Task: estimate the optB88-vdW result for ordered W0.5Mo0.5O3 (P2_1/m).
Answer: directional harmonic mean hole mass ⟨1/mh*⟩⁻¹ 1.768 m₀

Task: estimate the DFT (r2SCAN) result for K3NaMnCl6 (R-3c) (no spin).
Answer: calculated band gap 0.00 eV

Q: What does rev-vdW-DF2 give for ordered Ru2Sb0.5P0.5 (P4mm) (in the Ru4AsP lattice)?
A: The calculated band gap is 0.00 eV.

Task: estimate the DFT (r2SCAN) result for Pb2Zn3S4Se (R3m).
Answer: directional harmonic mean hole mass ⟨1/mh*⟩⁻¹ 0.415 m₀

Q: What does DFT (PBEsol) give for niobium monophosphide (I4_1md) (+3% uniaxial strain parallel to [001])?
A: The volume is 15.9 A^3/atom.

Task: estimate the DFT (PBE) result for cubic hafnium(IV) oxide.
Answer: directional harmonic mean hole mass ⟨1/mh*⟩⁻¹ 0.722 m₀

Task: estimate the MACE-MPA-0 (machine-learned potential) result for TiHfCN (P4/mmm) ((001)-plane biaxial strain: +2.25%).
Answer: strain energy 21.57 meV per atom and mean in-plane stress σ∥ (positive = tensile) 13.25 GPa

Q: What does r2SCAN+rVV10 give for Ge3C (P3m1)?
A: The DOS near EF (about ±0.2 eV) is 0.137 states/eV per atom.

Task: estimate the WC result for CuNi4FeS8 (F-43m) (+2% uniaxial strain parallel to [111]).
Answer: DOS near EF (about ±0.4 eV) 0.575 states/eV per atom

Q: What does GLLB-SC give for H4SnN2F2 (C2/m) (+2.25% shear strain between [001] and [010]) (remark: doubtful)?
A: The directional harmonic mean hole mass ⟨1/mh*⟩⁻¹ is 1.182 m₀.

Q: What does SCAN give for a 2D slab of NbOBrI (under an in-plane biaxial strain of +1.5%)?
A: The valence band maximum below the vacuum level is 5.57 eV.

Q: What does DFT (PBEsol) give for Mn2TiMoO7 (Cm) (on the lattice of Mn2GeMoO7)?
A: The largest local spin magnetic moment μ_spin is 3.784 Bohr magnetons.

Task: estimate the GFN1-xTB (tight binding) result for ordered AlAs0.5P0.5 (P-4m2) (in the Ga2AsP lattice).
Answer: frequency of the lowest Γ-point optical mode (negative values denote imaginary frequencies) 100.7 cm-1

In experiments on ZrSiO4 (phase not stated), the band gap is 6.5 eV.
Task: estimate the B3LYP result for zirconium(IV) silicate (Cm).
Answer: calculated band gap 6.64 eV

Q: What does PET-MAD-S 1.6 (machine-learned potential) give for Sc2GaY2N5 (I4/mmm) (+1% uniaxial strain parallel to [100])?
A: The volume is 12.7 A^3/atom.

Task: estimate the LAK result for HfNbTi2Si4 (Pmmm) (under an applied pressure of 10 GPa).
Answer: calculated band gap 0.00 eV